{"formula": "Zr2HfN", "sg": "Immm", "xc": "optB88-vdW", "remark": "doubtful: it includes the strain energy of another functional's geometry", "formation energy from the elements [eV per atom]": -1.01}
{"formula": "Tl2PdHgI6", "sg": "C2/m", "xc": "GGA-PBEsol", "formation energy from the elements [eV per atom]": -0.56}
{"formula": "ordered Zn₀.₅Cd₀.₅SiGeO₅", "sg": "C2", "xc": "GGA-PBEsol", "formation energy from the elements [eV per atom]": -1.95}
{"formula": "Al₅RhY", "sg": "P4/mmm", "xc": "GGA-PBEsol", "formation energy from the elements [eV per atom]": -0.63}
{"formula": "AlGaZn₃S₆", "sg": "R3m", "xc": "PET-OMAD-S+D3(BJ) (machine-learned potential)", "formation energy from the elements [eV per atom]": -0.87}
{"formula": "Ca2Al3GaTe8", "sg": "Pm", "xc": "PET-OMat-S (machine-learned potential)", "formation energy from the elements [eV per atom]": -0.76}
{"formula": "K2PbSnBi2", "sg": "P3m1", "xc": "PET-OMat-S (machine-learned potential)", "formation energy from the elements [eV per atom]": -0.24}
{"formula": "PtCr₃N", "sg": "Pm3̄m", "xc": "GGA-PBEsol", "remark": "not the ground state; doubtful", "formation energy from the elements [eV per atom]": -0.41}
{"formula": "Ga₅PBi₃Sb", "sg": "Imm2", "xc": "LAK", "remark": "doubtful: it includes the strain energy of another functional's geometry", "formation energy from the elements [eV per atom]": -0.12}
{"formula": "TiNi4", "sg": "I4/m", "xc": "optB88-vdW", "remark": "doubtful: it includes the strain energy of another functional's geometry", "formation energy from the elements [eV per atom]": -0.32}
{"formula": "GaHgCl", "sg": "P3m1", "xc": "rev-vdW-DF2", "formation energy from the elements [eV per atom]": -0.51}
{"formula": "Ga₂SbBi", "sg": "I4̄2d", "xc": "r²SCAN", "formation energy from the elements [eV per atom]": -0.13}
{"formula": "ordered SrAg₂GaSn₀.₅Si₀.₅", "sg": "C2", "xc": "MACE-MPA-0 (machine-learned potential)", "formation energy from the elements [eV per atom]": -0.30}
{"formula": "Cu2O", "sg": "Cmcm", "xc": "GGA-PBEsol", "formation energy from the elements [eV per atom]": -0.29, "experiment": "Cu2O (Pn-3m): formation enthalpy -170 kJ/mol (298 K)"}
{"formula": "MnRu4Ga3", "sg": "R-3m", "xc": "r2SCAN+rVV10", "remark": "not the ground state", "formation energy from the elements [eV per atom]": -0.35}
{"formula": "WV₆Ge", "sg": "Pm3̄", "xc": "WC", "formation energy from the elements [eV per atom]": -0.19}
{"formula": "Mg₂Ba₂As₂O", "sg": "I4/mmm", "xc": "HSE", "formation energy from the elements [eV per atom]": -1.54}
{"formula": "RhMnHf₂", "sg": "P4/mmm", "xc": "DFT-LDA", "formation energy from the elements [eV per atom]": -0.66}
{"formula": "Nb₂TaN", "sg": "C2/m", "xc": "DFT-LDA", "remark": "doubtful: it includes the strain energy of another functional's geometry", "formation energy from the elements [eV per atom]": -0.81}
{"formula": "AlAgPtW", "sg": "F4̄3m", "xc": "HSE", "formation energy from the elements [eV per atom]": 0.31}
{"formula": "GaAlCa₃As₄", "sg": "C2", "xc": "DFT-LDA", "remark": "doubtful: it includes the strain energy of another functional's geometry", "formation energy from the elements [eV per atom]": -0.93}
{"formula": "ordered Cs₀.₅K₀.₅Br₀.₅I₀.₅", "sg": "R3m", "xc": "MS2", "formation energy from the elements [eV per atom]": -1.82}
{"formula": "YLuV2O8", "sg": "I-4m2", "xc": "r²SCAN", "formation energy from the elements [eV per atom]": -3.28}
{"formula": "InGa4As5", "sg": "Imm2", "xc": "optB88-vdW", "remark": "doubtful: it includes the strain energy of another functional's geometry", "formation energy from the elements [eV per atom]": -0.29}
{"formula": "Hf₄BN", "sg": "Cmmm", "xc": "rSCAN", "remark": "doubtful: it includes the strain energy of another functional's geometry", "formation energy from the elements [eV per atom]": -0.90}
{"formula": "Au₃RbSi", "sg": "R3m", "xc": "N12", "formation energy from the elements [eV per atom]": -0.16}
{"formula": "In2B2As3Sb", "sg": "Cm", "xc": "GGA-PBEsol", "formation energy from the elements [eV per atom]": 0.20}
{"formula": "ordered HfSSe₀.₅Te₀.₅", "sg": "P3m1", "xc": "r2SCAN+rVV10", "formation energy from the elements [eV per atom]": -1.56}
{"formula": "Zr3Si", "sg": "I4/mmm", "xc": "r²SCAN", "formation energy from the elements [eV per atom]": -0.34, "experiment": "Zr3Si (P42/n): formation enthalpy -52 kcal/mol (single crystal, 298.15 K)"}
{"formula": "Nb₂Ge₃", "sg": "I4/mmm", "xc": "PET-OMat-S (machine-learned potential)", "formation energy from the elements [eV per atom]": -0.19}
{"formula": "BiLi₂K", "sg": "Pmmn", "xc": "DFT-LDA", "formation energy from the elements [eV per atom]": -0.55}
{"formula": "SnPd₅As", "sg": "P4/mmm", "xc": "r²SCAN", "formation energy from the elements [eV per atom]": -0.49}